First-principles data

[r2SCAN+rVV10 with HSE06 band edges] tetragonal AlInAs₂(100) [zincblende (110)] with a tetragonal AgAlSe₂(101) overlayer: valence band lineup (AgAlSe₂ measured from AlInAs₂) = -0.659 eV, conduction band lineup (AgAlSe₂ measured from AlInAs₂) = 0.256 eV